First-principles data

With GGA-PBEsol, we obtain for substitutional Si on the Ni site of the Σ9(221)[1$\bar{1}$0] symmetric tilt grain boundary in CsCl-type NiAl (1.35 solute atoms per nm²) (remark: not checked against measurements; a lower structure may exist) a segregation energy from the same sort of site in bulk NiAl (negative if bound) (most stable site) of -1.64 eV.